Calculated properties

compound	space group	case	method	ΔE_pot at 58.25 fs (relative to the pristine crystal) [eV]	ΔE_pot at 89.33 fs (relative to the pristine crystal) [eV]	ΔE_pot at 131.09 fs (relative to the pristine crystal) [eV]	ΔE_pot at 200.33 fs (relative to the pristine crystal) [eV]	ΔE_pot at 301.17 fs (relative to the pristine crystal) [eV]	ΔE_pot at 446.43 fs (relative to the pristine crystal) [eV]
germanium	Fd-3m	Ge recoil, struck atom bonded to 4 Ge, 20.6 eV transferred, single event, 144 atoms per cell, 0 K, initial momentum along [-1 0.19 0], 47° off the direction to a bonded atom, Ge lying 4.5 Å downrange at a lateral offset of 1.5 Å	r2SCAN molecular dynamics	11.15	12.41	14.92	16.66	12.83	12.26